| compound | symmetry | method | remark | heat of formation [eV/atom] |
|---|---|---|---|---|
| AgAuPdSn | #216 | PET-OMat-S (machine-learned potential) | - | -0.22 |
| ordered Mg$_{0.2}$Zn$_{0.8}$Se$_{0.8}$Te$_{0.2}$ | #8 | r2SCAN+D3(BJ) | - | -0.88 |
| ordered LuMo$_{0.5}$W$_{0.5}$N$_{3}$ | #146 | GGA-PBEsol | - | -0.99 |
| AuGa$_{2}$RhSr | #129 | HSE | doubtful: it includes the strain energy of another functional's geometry | -0.73 |